First-principles data

Q: What does DFT (PBEsol) give for CdBe4SSe4 [I-4m2]?
A: The elastic stiffness constant C33 is 125.4 GPa, the elastic stiffness constant C44 is 46.83 GPa, the Poisson's ratio (Voigt–Reuss–Hill average) is 0.271, the longitudinal sound velocity vl (polycrystalline) is 5.357 km s⁻¹, the shear sound speed (polycrystalline) is 3.002 km s⁻¹ and the Debye characteristic temperature from elastic data is 378.3 K.

Task: estimate the DFT (PBEsol) result for ZrNbRuC [P6_3mc, hexagonal].
Answer: elastic stiffness constant C33 405.6 GPa, elastic stiffness constant C44 59.32 GPa, Poisson's ratio (Voigt–Reuss–Hill average) 0.321, longitudinal sound velocity vl (polycrystalline) 6.289 km s⁻¹, shear sound speed (polycrystalline) 3.231 km s⁻¹ and Debye characteristic temperature from elastic data 444.2 K

Q: What does HSE06 hybrid DFT give for LaNiBi [P63/mmc]?
A: The elastic stiffness constant C33 is 96.42 GPa, the elastic stiffness constant C44 is 40.76 GPa, the Poisson's ratio (Voigt–Reuss–Hill average) is 0.337, the longitudinal sound velocity vl (polycrystalline) is 3.585 km s⁻¹, the shear sound speed (polycrystalline) is 1.779 km s⁻¹ and the Debye characteristic temperature from elastic data is 204.0 K.

Q: What does DFT (PBEsol) give for Pb3SeTe2 [P-3m1, trigonal]?
A: The elastic stiffness constant C33 is 67.35 GPa, the elastic stiffness constant C44 is 45.82 GPa, the Poisson's ratio (Voigt–Reuss–Hill average) is 0.254, the longitudinal sound velocity vl (polycrystalline) is 3.184 km s⁻¹, the shear sound speed (polycrystalline) is 1.829 km s⁻¹ and the Debye characteristic temperature from elastic data is 191.1 K.

Task: estimate the DFT (PBEsol) result for Lu2S [P4/nmm].
Answer: elastic stiffness constant C33 95.84 GPa, elastic stiffness constant C44 48.01 GPa, direction-averaged Drude plasma frequency 2.979 eV, ħω_p,ab 2.988 eV, Drude plasma frequency for light polarized along c 2.960 eV and direction-averaged resistivity scaling figure of merit (ρ0λ) 23.53 10⁻¹⁶ Ω m²

Task: estimate the DFT (PBEsol) result for ordered CdSe0.5Te0.5 [P3m1, trigonal].
Answer: elastic stiffness constant C33 75.98 GPa, elastic stiffness constant C44 11.78 GPa, Poisson's ratio (Voigt–Reuss–Hill average) 0.361, longitudinal sound velocity vl (polycrystalline) 3.356 km s⁻¹, shear sound speed (polycrystalline) 1.567 km s⁻¹ and Debye characteristic temperature from elastic data 166.9 K

Task: estimate the DFT (PBEsol) result for Zr3Ti3Ge2As [P-62m, hexagonal].
Answer: elastic stiffness constant C33 206.5 GPa, elastic stiffness constant C44 103.4 GPa, Poisson's ratio (Voigt–Reuss–Hill average) 0.252, longitudinal sound velocity vl (polycrystalline) 6.226 km s⁻¹, shear sound speed (polycrystalline) 3.583 km s⁻¹ and Debye characteristic temperature from elastic data 456.5 K

Q: What does HSE06 hybrid DFT give for SrNiSO6 [P312, trigonal]?
A: The elastic stiffness constant C33 is 186.4 GPa, the elastic stiffness constant C44 is 50.51 GPa, the Poisson's ratio (Voigt–Reuss–Hill average) is 0.279, the longitudinal sound velocity vl (polycrystalline) is 7.161 km s⁻¹, the shear sound speed (polycrystalline) is 3.964 km s⁻¹ and the Debye characteristic temperature from elastic data is 585.9 K.